{"compound": "W3P2Se6F6", "space_group": "P321", "system": "gap: HSE06, wavelength: 589, thickness: 500", "method": "r2SCAN with spin-orbit coupling, by independent particles and with the shift to HSE06's gap, at long wavelengths", "long-wavelength refractive index (IPA + SOC)": 2.61, "long-wavelength birefringence in the independent-particle approximation with spin-orbit coupling": 0.580}
{"compound": "LiZnSb", "space_group": "F-43m", "system": "gap: HSE06, wavelength: 2000, thickness: 500", "method": "r2SCAN with spin-orbit coupling, by independent particles and with the shift to HSE06's gap, at long wavelengths", "long-wavelength refractive index (IPA + SOC)": 3.65, "long-wavelength birefringence in the independent-particle approximation with spin-orbit coupling": 0.000}
{"compound": "ordered GeI0.5Cl1.5", "space_group": "Cm", "system": "gap: HSE06, wavelength: 589, thickness: 500", "method": "r2SCAN with spin-orbit coupling, by independent particles and with the shift to HSE06's gap, at long wavelengths", "long-wavelength refractive index (IPA + SOC)": 2.14, "long-wavelength birefringence in the independent-particle approximation with spin-orbit coupling": 0.517}
{"compound": "ScTeCl", "space_group": "Pmmn", "system": "gap: HSE06, wavelength: 589, thickness: 500", "method": "r2SCAN with spin-orbit coupling, by independent particles and with the shift to HSE06's gap, at long wavelengths", "long-wavelength refractive index (IPA + SOC)": 2.64, "long-wavelength birefringence in the independent-particle approximation with spin-orbit coupling": 0.579}
{"compound": "CsYCdSe3", "space_group": "Cmcm", "system": "gap: HSE06, wavelength: 589, thickness: 500", "method": "r2SCAN with spin-orbit coupling, by independent particles and with the shift to HSE06's gap, at long wavelengths", "long-wavelength refractive index (IPA + SOC)": 2.28, "long-wavelength birefringence in the independent-particle approximation with spin-orbit coupling": 0.127}
{"compound": "KSbBr4", "space_group": "Pnna", "system": "gap: HSE06, wavelength: 589, thickness: 500", "method": "r2SCAN with spin-orbit coupling, by independent particles and with the shift to HSE06's gap, at long wavelengths", "long-wavelength refractive index (IPA + SOC)": 2.09, "long-wavelength birefringence in the independent-particle approximation with spin-orbit coupling": 0.078}
{"compound": "TlLu(SO4)2", "space_group": "R-3", "system": "gap: HSE06, wavelength: 589, thickness: 500", "method": "PBE with spin-orbit coupling, by independent particles and with the shift to HSE06's gap, at long wavelengths", "long-wavelength refractive index (IPA + SOC)": 1.76, "long-wavelength birefringence in the independent-particle approximation with spin-orbit coupling": 0.001}